Calculated properties

Compound	Symmetry	Case	Theory	Remark	Result
amorphous SiO2 with 4.1 Si-CH3 groups/nm²	-	O atom (in NO; bonded to N, and to Si of the surface) of reacted NO (turned into CH3NO (with CH3 from the slab, on Si)), coverage 0.69 × 10¹⁴ cm⁻²	r2SCAN+rVV10	one small patch, and a learned potential made the glass; other products may be lower	interatomic distance between bonded O and N atoms 1.39 Å; O–Si(surf) bond length 1.67 Å; height z (z = 0 at the top heavy atom of the adsorbate-free surface) -0.4 Å
clean monoclinic ZrO2(001)	-	ordered monolayer of the alcohol C12H26O (R-OH → RO* + H*, R = dodecyl, H* on a surface anion)	BEEF-vdW on rev-vdW-DF2 geometries	this kind of calculation missed its lab check; at one density or more, includes a rearrangement of the surface	surface coverage giving the lowest energy per molecule, out of 2.48 and 3.73 2.48 molecules/nm²
amorphous In-Ga oxide (In:Ga = 1:1)	-	O atom (bonded to 2 In and 1 Ga; 3.50 Å from the defect) at interstitial H (charge -1; as a hydroxyl; nearest metals Ga at 2.3 Å, In at 2.6 Å, In at 2.7 Å, Ga at 2.7 Å and Ga at 2.7 Å)	r²SCAN	not checked against measurements; a learned potential made the glass; metals trap two of the electrons, and in HSE06 such forms are almost never as stable as charge +1; includes a lasting rearrangement of the glass; without the cell's charged background, about 0.2 eV higher per unit of positive charge; with the core hole its sign may differ	O 1s binding energy shift without final-state effects, relative to the O average in the defect-free film -0.51 eV; change in the atom's initial-state O 1s binding energy on introducing the defect -0.24 eV
a-HfO2 surface at a coverage of 6.7 OH/nm²	-	band of the bend of OH bonded to two Hf (the highest in wavenumber of 4 such; one mode per cell) at the reacting site after the step O-H* + HfCl4 → O-HfCl3* + HCl, A_cell = 1.2 nm²	r2SCAN+rVV10	not checked against measurements; one small patch, and a learned potential made the glass; the product may have lower forms	per-cell infrared absorption intensity for light polarized normal to the surface 51 km/mol
amorphous In-Ga-Zn oxide (In:Ga:Zn = 1:4:1)	-	O atom (bonded to 3 Ga and 1 Zn; 3.91 Å from the defect) at an O vacancy (charge +2; the missing O was bonded to 1 In and 3 Ga; nearest metals Ga at 2.1 Å, Ga at 2.2 Å, Ga at 2.3 Å, In at 2.5 Å and Ga at 3.1 Å)	HSE06 on r2SCAN geometries	such values missed their lab check; a learned potential made the glass; includes a lasting rearrangement of the glass	oxygen-17 quadrupolar coupling C_Q 2.17 MHz
(CH3)2NNH2/Ir(111) precovered with hfac at a density of 1.9 nm⁻²	-	1.61 nm² cell, hfac: hexafluoroacetylacetonate	optB88-vdW//rev-vdW-DF2	the same calculation in rev-vdW-DF2 missed its lab check on clean surfaces; the clean surface's cell may differ in width	E_ads − E_ads(clean surface), positive if weaker -0.50 eV
IrO2	No. 136	S_i diffusion, in its stable configuration S displaces O and occupies its site, along [001], where diffusion is fastest, S2 pressure of 1 bar, dilute limit assumed, compound formation neglected	r2SCAN+rVV10 + harmonic transition-state theory on rescaled r2SCAN geometries and vibrations	not checked against measurements	log₁₀ of the permeability Φ (atoms m⁻¹ s⁻¹) at 100 °C -49.0; log₁₀ of the permeability Φ (atoms m⁻¹ s⁻¹) at 400 °C -19.5; log₁₀ of the permeability Φ (atoms m⁻¹ s⁻¹) at 800 °C -5.7
As vacancy with added H near the interface of Al2O3 on GaAs(001) terminated by Ga	-	1.7 Å into GaAs from interface 1 (cation-terminated top (001) face of GaAs, in contact with Al2O3)	r²SCAN	one site in one model; the passivant doesn't stay bonded at the defect; its depth differs with its charge; this method missed its lab check	bond length O-H (q = 0) 1.010 Å; ν̃_harm(O-H), charge state 0 2839 cm-1; harmonic O-D stretching-mode wavenumber in the 0 charge state 2067 cm-1; anharmonic O-deuterium stretching vibrational frequency in the 0 charge state 1806 cm-1
Si2H6(ads) → 2 SiH3(ads) on Mo(321) with 5.4 preadsorbed Si atoms per nm²	-	lateral cell area: 1.11 nm²	RPBE//rev-vdW-DF2	the barrier may be far too high, as the top wasn't joined to the reactant; no saddle, as the path falls straight to the products; further bonds break past the saddle	apparent activation energy along the proposed path, relative to the reactant in the gas phase -1.02 eV
hydroxyl-covered β-Ga2O3(010) slab with 5.8 terminal and 5.8 bridging OH per nm² of surface	-	Ga atom (in C2H6GaO; bonded to O and C, and to 2 O of the surface) of the adsorbed product of the step O-GaEt2* + H2O → O-GaEt(OH)* + C2H6 (earlier: GaEt3 binds at O-H and loses Et as C2H6), coverage 0.73 × 10¹⁴ cm⁻²	HSE06 ΔSCF on r2SCAN+rVV10 geometries	its lab check passed, but had no case like this; its calibration, in a metal, may not carry over; the product may have lower forms	Ga 2p3/2 core ionization energy (relative to the vacuum level of the surface with no adsorbate, calibrated using one experimental peak) 1122.96 eV
Nb on Mo's site beside O on Te's site in free-standing monolayer 2H-MoTe2	-	-	HSE	such values missed their lab check	trap level Et − Ev (0/-) 0.61 eV; trap depth Ec − Et (0/-) 0.96 eV; defect level ε(0/-1) with respect to the vacuum level -4.60 eV
amorphous 1:1:2 indium-gallium-zinc oxide	-	O atom (bonded to 1 In, 1 Ga and 1 Zn; 3.65 Å from the defect) at an O vacancy (charge +2; the missing O was bonded to 1 Ga and 3 Zn; nearest metals Zn at 2.1 Å, Zn at 2.3 Å, Ga at 2.9 Å, Zn at 2.9 Å and Zn at 3.4 Å)	r²SCAN	not checked against measurements; a learned potential made the glass; without the cell's charged background, about 0.2 eV higher per unit of positive charge; with the core hole its sign may differ	O 1s binding energy shift without final-state effects, relative to the O average in the defect-free film -0.42 eV; change in the atom's initial-state O 1s binding energy on introducing the defect 0.09 eV
amorphous silicon oxycarbide with 9% C and no H (modelled as Si42C10O64)	-	reaction Si-O + HBr → Si-Br + H-O of one molecule with one Si-O bond, at one 1.65 Å bond picked for a low transition state, with the attacked Si bonded to 3 O and 1 C, and the leaving O to 2 Si at an angle of 92° to the bond, in the product	r2SCAN+rVV10	the glass is a bond-switching model	d(Si–O) between the attacked and leaving atoms 2.71 Å; d(Si–Br) between the attacked atom and the Br from the molecule 2.24 Å; distance of the transferred hydrogen atom from the molecule's bromine atom 2.76 Å; d(O_leaving–H_transferred) 0.96 Å
diamond cubic Si	No. 227	Pt–Na complex (Pt_Si–Na_i), charge +1, atom: Si with 3 Si at 2.30 to 2.51 Å, 1 Pt at 2.39 Å and 1 Na at 2.58 Å, 2.4 Å from the defect	r2SCAN ΔSCF	such values missed their lab check; the ground state's spin is unsure; one k-point can split like atoms by about 0.3 eV; the frozen core may make Si's shifts 10 to 20% too large; less sure, as charge may have moved towards the hole	ΔBE(Si 2p) vs. defect-free bulk 0.40 eV; final-state relaxation contribution to the Si 2p BE shift from the perfect-lattice value -0.26 eV
α-GaN	-	As–Mg complex (AsN–MgGa), charge 0, spin 1/2, about C3v symmetry, nucleus: Ga with 4 N at 1.94 to 1.95 Å, 4.64 Å from the atom with the most spin, mean of 6 alike	HSE	the isotropic part lacks core polarization	⁶⁹Ga A-tensor eigenvalue of least magnitude -2.82 MHz; ⁶⁹Ga principal hyperfine coupling constant (second largest in magnitude) -5.09 MHz; principal value of A(⁶⁹Ga) with the greatest magnitude -5.42 MHz
β-N4Si3	No. 176	Si-site Al (AlSi), charge state q = 0, spin S = 1/2, defect density 1×10²⁰ cm⁻³	r2SCAN + T-matrix and Boltzmann transport	this method missed its lab check; leaves out scattering by the defect's spin or reorientation; this method makes the pure crystal's conductivity far too high; sensitive to a small gap between the defect's levels	300 K lattice thermal conductivity k⊥c 92.7 W/m-K; phonon thermal conductivity parallel to the c-axis at room temperature 187 W/m-K
Ni_i in amorphous MgAl2O4	-	charge state q = -1, lowest-energy site per supercell, averaged over supercells	r²SCAN	a learned potential made the glass	q_Bader(Ni) -0.60 e; N↑ − N↓ 1 μ_B
adsorbed CO on the (100) surface of rhodium	-	lateral cell area: 1.16 nm²	r2SCAN+rVV10//rev-vdW-DF2	-	adsorption energy per adsorbate averaged over the adlayer, 12.0 per square nanometre, negative if bound -2.12 eV; adsorption energy per adsorbate averaged over the adlayer, 13.8 per square nanometre, negative if bound -2.01 eV
amorphous 1:2:1 indium-gallium-zinc oxide	-	In atom (bonded to 5 O at 2.06 to 2.19 Å), quenched structure 5, no defects	HSE06 on r2SCAN geometries	such values missed their lab check, which had only other elements; a learned potential made the glass	¹¹⁵In quadrupolar coupling constant C_Q 344 MHz
polar orthorhombic (Pca21) ZrO2 with Ca on 3.12% of the cation sites and Nb on 6.25% of the cation sites	-	stress-free, one Zr29Nb2CaO64 SQS, homogeneous ferroelectric reversal, oxygen shifting across the cation planes via the Pbcm phase	r²SCAN	the same calculation in r2SCAN+rVV10 missed its lab check; real films switch at far lower fields	intrinsic Ec from the steepest slope of the path (forward) 14.7 MV/cm; intrinsic coercive field for backward switching, from the steepest slope of the energy path 15.1 MV/cm
bare Al(111)	-	band of the antisymmetric deformation of CH3 bonded to Si (6 modes per cell) at the reacting site after the step SiMe3(NMe2) → SiMe3* + NMe2*, 1.1 nm² cell	r2SCAN+rVV10	such values missed their lab check in r2SCAN+rVV10; the product may have lower forms	lowest harmonic normal-mode frequency within the band 1423 cm-1; position of the band's highest-lying mode in the harmonic approximation 1449 cm-1
4H-CSi	-	Ga–C complex (Ga_Si–C_i), 4H polytype, charge 0, Cs symmetry, local vibrational mode: the only one, mainly a stretch of C-C	PBEsol at r2SCAN's lattice	-	harmonic wavenumber 1749 cm-1
zinc-blende GeSi	-	Si-site Ir (IrSi), an ordered alloy, charge 0, spin 1/2, about C3v symmetry, nucleus: Si with 4 Ge at 2.40 Å, 7.78 Å from the atom with the most spin, mean of 3 alike	HSE	rough, as it's sensitive to the k-mesh; the isotropic part lacks core polarization	eigenvalue of A(²⁹Si) closest to zero -4.54 MHz; ²⁹Si A-tensor principal component of second-largest magnitude -4.61 MHz; largest-magnitude principal component of A(²⁹Si) -8.37 MHz
alpha-Al2O3	R-3c	As on Al's site, net spin 1 μB at charge -3 and 0 μB at charge -4, in a metastable form at charge -3	r²SCAN	one charge is never the lowest (negative U); an unsure charge correction; such values missed their lab check	relaxation energy in charge state -3, from the equilibrium geometry of charge state -4 1.54 eV; dimensionless Huang–Rhys coupling constant S for the defect relaxing in charge state -3 from its charge -4 geometry 51; effective harmonic phonon energy of the q = -3 potential energy curve in the -3/-4 configuration coordinate diagram 24 meV; relaxation energy in charge state -4, from the equilibrium geometry of charge state -3 1.84 eV; dimensionless Huang–Rhys coupling constant S for the defect relaxing in charge state -4 from its charge -3 geometry 46; effective harmonic phonon energy of the q = -4 potential energy curve in the -3/-4 configuration coordinate diagram 34 meV